Ta2MoN5 (tantalum molybdenum nitride) [C2], NM calculation by r2SCAN => density 8.74 g/cm^3, crystal binding energy relative to isolated atoms 6.62 eV/atom
MgSiP2 [Pna21] by r2SCAN => net spin moment 0.0 μ_B/atom
Ti4CrMnInSb [Pmm2], (001) surface plane by r2SCAN => surface energy 1.4 J/m²
CoSbO4 [P2/c] by r2SCAN+U => shear modulus μ 124 GPa, Young's modulus 316 GPa
intermetallic Ni2Pt3 [P4/m] by r2SCAN => calculated band gap E_g 0.0 eV
Hg2GeBi4 [I4/mmm] by r2SCAN+rVV10 => net spin moment 0.0 μ_B/atom
ZrMnAu2 [P63/mmc] by r2SCAN => volume per atom 19 Å3/atom
CaSc3O5 (calcium scandium oxide) [Cmcm], (130) surface plane by r2SCAN => work function Φ 2.3 eV
Ta5N3 (tantalum nitride) [P-3c1] by r2SCAN => density 15.53 g/cm^3, energy above the convex hull of competing phases 66 meV/atom, crystal binding energy relative to isolated atoms 7.82 eV/atom, DOS at the Fermi level 0.32 per eV per atom
SbI2Cl [P-1] by r2SCANh => net spin moment 0.0 μ_B/atom
As2TeS2 [Cc], (010) surface plane by r2SCAN+rVV10 => surface energy 0.4 J/m²
SrCrCoPdP3 [P2/c] by r2SCAN => volume per atom 17 Å3/atom
MgSc2GaZrN5 [P3m1] by r2SCAN => shear modulus μ 110 GPa, Young's modulus 276 GPa
Na4CrF6 (sodium chromium fluoride) [P4/mmm] by r2SCAN+U => volume per atom 17 Å3/atom
ScHf5Nb2Mn8Fe3 [P-6m2] by r2SCAN => ΔH_f -0.1 eV/atom
LaSc3InN5 (lanthanum scandium indium nitride) [P3] by r2SCAN => ΔH_f -1.5 eV/atom
Ag2PtMoTe6 (silver platinum molybdenum telluride) [P3m1] by r2SCAN+rVV10 => net spin moment 0.0 μ_B/atom
intermetallic SrSn2 [P63/mmc] by r2SCAN+rVV10 => volume per atom 33 Å3/atom
Ga2MoO6 (gallium molybdenum oxide) [Pbcn] by r2SCAN+rVV10 => density 5.91 g/cm^3, energy above the convex hull of competing phases 33 meV/atom, crystal binding energy relative to isolated atoms 5.33 eV/atom
Bi2PtO5 (bismuth platinum oxide) [Immm], NM calculation by r2SCAN+rVV10 => density 10.63 g/cm^3, crystal binding energy relative to isolated atoms 4.24 eV/atom, DOS at the Fermi level 0.276 per eV per atom
intermetallic CoPdSn [P4/nmm] by r2SCAN => density 9.54 g/cm^3, energy above the convex hull of competing phases 247 meV/atom, crystal binding energy relative to isolated atoms 4.12 eV/atom, DOS at the Fermi level 0.37 per eV per atom
Cr2P (chromium phosphide) [Pnma], (101) surface plane by r2SCAN => surface energy 1.4 J/m²
BiCuInSe4 (bismuth copper indium selenide) [P63/mmc] by r2SCAN+rVV10 => net spin moment 0.0 μ_B/atom
NbNi3Se5 [Pnma] by r2SCAN+rVV10 => ΔH_f -0.5 eV/atom